Simulation summary

NbTiN (space group P31m) by MACE-MPA-0 (machine-learned potential) → stiffness matrix element C44 86.10 GPa, Poisson's ratio (Hill) 0.319, speed of sound (longitudinal, polycrystalline) 7.473 km s⁻¹, S-wave velocity of the polycrystalline material 3.852 km s⁻¹, θ_D from elastic constants 545.3 K
BiAlF6 (space group R-3) by PET-MAD-S 1.6 (machine-learned potential) (remark: doubtful: it relaxed to a cell whose proportions differ from the given one's by over 8%) → stiffness matrix element C44 40.00 GPa, Poisson's ratio (Hill) 0.125, speed of sound (longitudinal, polycrystalline) 3.063 km s⁻¹, S-wave velocity of the polycrystalline material 2.005 km s⁻¹, θ_D from elastic constants 273.6 K
TlAlPAs (space group P3m1) by DFT (PBEsol) → stiffness matrix element C44 24.02 GPa, Poisson's ratio (Hill) 0.296, speed of sound (longitudinal, polycrystalline) 4.254 km s⁻¹, S-wave velocity of the polycrystalline material 2.290 km s⁻¹, θ_D from elastic constants 260.8 K
Sn2Ge3SiN8 (space group R3m) by PET-OMat-S (machine-learned potential) → stiffness matrix element C44 117.0 GPa, Poisson's ratio (Hill) 0.231, empirically estimated Vickers hardness 18.88 GPa, speed of sound (longitudinal, polycrystalline) 7.490 km s⁻¹, S-wave velocity of the polycrystalline material 4.430 km s⁻¹, θ_D from elastic constants 655.3 K
Au2Cu3 (space group R-3m) by MACE-MPA-0 (machine-learned potential) → stiffness matrix element C44 27.93 GPa, Poisson's ratio (Hill) 0.356, speed of sound (longitudinal, polycrystalline) 3.636 km s⁻¹, S-wave velocity of the polycrystalline material 1.720 km s⁻¹, θ_D from elastic constants 231.4 K
RuCuAl4 (space group R-3m) by PET-MAD-S 1.6 (machine-learned potential) → stiffness matrix element C44 39.07 GPa, Poisson's ratio (Hill) 0.333, speed of sound (longitudinal, polycrystalline) 6.080 km s⁻¹, S-wave velocity of the polycrystalline material 3.045 km s⁻¹, θ_D from elastic constants 400.6 K
MoCo2Au2 (space group P-3m1) by EAM (force field) → stiffness matrix element C44 35.46 GPa, Poisson's ratio (Hill) 0.391, speed of sound (longitudinal, polycrystalline) 3.821 km s⁻¹, S-wave velocity of the polycrystalline material 1.614 km s⁻¹, θ_D from elastic constants 221.9 K
YHf2Rh3 (space group P4/mmm) by PET-OMat-S (machine-learned potential) → stiffness matrix element C44 41.56 GPa, Poisson's ratio (Hill) 0.363, speed of sound (longitudinal, polycrystalline) 4.140 km s⁻¹, S-wave velocity of the polycrystalline material 1.917 km s⁻¹, θ_D from elastic constants 243.1 K
B3Al2As4Sb (space group R3m) by PET-OMat-S (machine-learned potential) → stiffness matrix element C44 48.10 GPa, Poisson's ratio (Hill) 0.236, empirically estimated Vickers hardness 8.386 GPa, speed of sound (longitudinal, polycrystalline) 5.960 km s⁻¹, S-wave velocity of the polycrystalline material 3.503 km s⁻¹, θ_D from elastic constants 436.0 K
MgHgZnS3 (space group P3m1) by PET-OMAD-S+D3(BJ) (machine-learned potential) → stiffness matrix element C44 16.55 GPa, Poisson's ratio (Hill) 0.369, speed of sound (longitudinal, polycrystalline) 4.314 km s⁻¹, S-wave velocity of the polycrystalline material 1.965 km s⁻¹, θ_D from elastic constants 236.8 K
Nb5VC6 (space group P-3m1) by PET-OMat-S (machine-learned potential) → stiffness matrix element C44 192.2 GPa, Poisson's ratio (Hill) 0.260, speed of sound (longitudinal, polycrystalline) 8.271 km s⁻¹, S-wave velocity of the polycrystalline material 4.714 km s⁻¹, θ_D from elastic constants 700.5 K
LiRuF6 (space group P312) by DFT (PBEsol) → stiffness matrix element C44 13.60 GPa, largest local magnetic moment (spin contribution) 1.716 μB, Poisson's ratio (Hill) 0.257, speed of sound (longitudinal, polycrystalline) 3.555 km s⁻¹, S-wave velocity of the polycrystalline material 2.033 km s⁻¹, θ_D from elastic constants 292.6 K
Zr2InC (space group R3m) by PET-OMAD-S (machine-learned potential) → stiffness matrix element C44 61.64 GPa, Poisson's ratio (Hill) 0.236, speed of sound (longitudinal, polycrystalline) 5.331 km s⁻¹, S-wave velocity of the polycrystalline material 3.132 km s⁻¹, θ_D from elastic constants 395.2 K
Y6Cd2AlIn3 (space group I4mm) by PET-MAD-S 1.6 (machine-learned potential) → stiffness matrix element C44 44.92 GPa, Poisson's ratio (Hill) 0.316, speed of sound (longitudinal, polycrystalline) 3.873 km s⁻¹, S-wave velocity of the polycrystalline material 2.009 km s⁻¹, θ_D from elastic constants 226.5 K
ScPt2Sn (space group P63/mmc) by PET-OMat-S (machine-learned potential) → stiffness matrix element C44 35.93 GPa, Poisson's ratio (Hill) 0.355, speed of sound (longitudinal, polycrystalline) 4.060 km s⁻¹, S-wave velocity of the polycrystalline material 1.927 km s⁻¹, θ_D from elastic constants 241.5 K
Sr2CaAlN3 (space group P4/mmm) by SevenNet-l3i5 (machine-learned potential) → stiffness matrix element C44 34.52 GPa, Poisson's ratio (Hill) 0.302, speed of sound (longitudinal, polycrystalline) 5.354 km s⁻¹, S-wave velocity of the polycrystalline material 2.853 km s⁻¹, θ_D from elastic constants 358.0 K
SrCaSn (space group F-43m) by DFT-LDA → stiffness matrix element C44 15.96 GPa, Poisson's ratio (Hill) 0.259, speed of sound (longitudinal, polycrystalline) 3.922 km s⁻¹, S-wave velocity of the polycrystalline material 2.237 km s⁻¹, θ_D from elastic constants 223.0 K
NbMnFeSn (space group F-43m) by HISS → stiffness matrix element C44 165.7 GPa, Poisson's ratio (Hill) 0.224, speed of sound (longitudinal, polycrystalline) 6.798 km s⁻¹, S-wave velocity of the polycrystalline material 4.052 km s⁻¹, θ_D from elastic constants 555.6 K
ZnAl4Sb4S (space group R3m) by PET-OMat-S (machine-learned potential) → stiffness matrix element C44 23.52 GPa, Poisson's ratio (Hill) 0.276, speed of sound (longitudinal, polycrystalline) 4.524 km s⁻¹, S-wave velocity of the polycrystalline material 2.518 km s⁻¹, θ_D from elastic constants 273.4 K
ScPd2Sb (space group I4/mmm) by PET-MAD-S 1.6 (machine-learned potential) → stiffness matrix element C44 45.17 GPa, Poisson's ratio (Hill) 0.380, speed of sound (longitudinal, polycrystalline) 4.135 km s⁻¹, S-wave velocity of the polycrystalline material 1.822 km s⁻¹, θ_D from elastic constants 234.9 K
Mo2RhNi (space group P4/mmm) by PET-OMat-S (machine-learned potential) → stiffness matrix element C44 156.5 GPa, Poisson's ratio (Hill) 0.309, speed of sound (longitudinal, polycrystalline) 6.065 km s⁻¹, S-wave velocity of the polycrystalline material 3.188 km s⁻¹, θ_D from elastic constants 440.9 K
BeCu2GeSe4 (space group I-42m) by PET-OMat-S (machine-learned potential) → stiffness matrix element C44 42.61 GPa, Poisson's ratio (Hill) 0.289, speed of sound (longitudinal, polycrystalline) 4.487 km s⁻¹, S-wave velocity of the polycrystalline material 2.443 km s⁻¹, θ_D from elastic constants 294.7 K
K2ZnGeCl6 (space group R3) by DFT (PBEsol) → stiffness matrix element C44 3.55 GPa, Poisson's ratio (Hill) 0.278, speed of sound (longitudinal, polycrystalline) 2.021 km s⁻¹, S-wave velocity of the polycrystalline material 1.120 km s⁻¹, θ_D from elastic constants 118.3 K
ZrWCoSi2 (space group I-4m2) by HSE06 hybrid DFT (remark: doubtful) → stiffness matrix element C44 92.51 GPa, Poisson's ratio (Hill) 0.293, speed of sound (longitudinal, polycrystalline) 5.955 km s⁻¹, S-wave velocity of the polycrystalline material 3.222 km s⁻¹, θ_D from elastic constants 430.9 K
Ta2ZnC (space group R3m) by PET-OMat-S (machine-learned potential) → stiffness matrix element C44 86.16 GPa, Poisson's ratio (Hill) 0.261, speed of sound (longitudinal, polycrystalline) 4.765 km s⁻¹, S-wave velocity of the polycrystalline material 2.712 km s⁻¹, θ_D from elastic constants 367.3 K
NaGeP (space group R3m) by SevenNet-l3i5+D3(BJ) (machine-learned potential) → stiffness matrix element C44 18.84 GPa, Poisson's ratio (Hill) 0.281, speed of sound (longitudinal, polycrystalline) 4.856 km s⁻¹, S-wave velocity of the polycrystalline material 2.682 km s⁻¹, θ_D from elastic constants 324.1 K
CsRbOsO4 (space group I-4) by MACE-MPA-0 (machine-learned potential) → stiffness matrix element C44 1.21 GPa, Poisson's ratio (Hill) 0.417, speed of sound (longitudinal, polycrystalline) 2.338 km s⁻¹, S-wave velocity of the polycrystalline material 0.884 km s⁻¹, θ_D from elastic constants 98.59 K
YHfB4 (space group P6/mmm) by PET-OMat-S (machine-learned potential) → stiffness matrix element C44 208.7 GPa, Poisson's ratio (Hill) 0.122, speed of sound (longitudinal, polycrystalline) 7.659 km s⁻¹, S-wave velocity of the polycrystalline material 5.026 km s⁻¹, θ_D from elastic constants 738.7 K
WRu3Cu2 (space group P4/mmm) by PET-OMAD-S (machine-learned potential) → stiffness matrix element C44 133.7 GPa, Poisson's ratio (Hill) 0.337, speed of sound (longitudinal, polycrystalline) 5.277 km s⁻¹, S-wave velocity of the polycrystalline material 2.615 km s⁻¹, θ_D from elastic constants 369.4 K
CoPt8 (space group I4/mmm) by EAM (force field) → stiffness matrix element C44 92.54 GPa, Poisson's ratio (Hill) 0.382, speed of sound (longitudinal, polycrystalline) 4.337 km s⁻¹, S-wave velocity of the polycrystalline material 1.894 km s⁻¹, θ_D from elastic constants 260.8 K
SrCP2 (space group R-3m) by DFT (PBEsol) → stiffness matrix element C44 -1.81 GPa
SiTiN2O (space group I4mm) by SevenNet-0 (machine-learned potential) → stiffness matrix element C44 31.42 GPa, Poisson's ratio (Hill) 0.376